Sc8AsP5S2 (Immm)
functional: HSEsol
density of states within about 0.4 eV of the Fermi energy: 0.191 states/eV per atom

ordered Ba0.5Ca1.5Rh3Cu (R3m), uniaxial [0001] strain of -3.6%
functional: optB88-vdW
density of states within about 0.4 eV of the Fermi energy: 0.917 states/eV per atom

V2NiRu7Si6 (Fmm2), -1.5% biaxial strain in the (001) plane
functional: OFR2
density of states within about 0.4 eV of the Fermi energy: 0.546 states/eV per atom

Rb2CoF4 (I4/mmm), FM spin arrangement
functional: DFT-LDA
density of states within about 0.4 eV of the Fermi energy: 0.530 states/eV per atom
spin polarization near the Fermi level: -97.96 %
maximum site-projected spin moment: 2.649 μ_B